N12 run on Co2N (P-31m) finished: density of states within about 0.2 eV of the Fermi level = 0.947 states/eV per atom
v2-sregTM run on Rh3Ni(111) slab (Pm-3m), 10.7 Å thick layer finished: density of states within about 0.2 eV of the Fermi level = 1.231 states/eV per atom, spin polarisation near the Fermi level = -22.87 %, largest spin moment on one atom = 0.986 μB